Calculated properties

| formula | case | functional | remark | net growth per cycle of rhodium at a deposition temperature of 300 °C [atoms/nm²] | net growth per cycle of rhodium at a deposition temperature of 400 °C [atoms/nm²] |
|---|---|---|---|---|---|
| ABC-type thermal ALD of Rh on Rh(111) (A = RhCl3, B = CH3CH2I, C = H2) | doses: 10 Pa for 2 s then 100 Pa for 10 s then 100 Pa for 10 s, with 5 s purges | a mean-field microkinetic model on rev-vdW-DF2 (worse than guessing on published processes) | this model missed its lab check; by-products leave only because the model's crowding weakens their binding; unlimited, CVD-like growth from an endless supply of gas; growth may be false, as a reactant would probably just condense | 5.3 | 85 |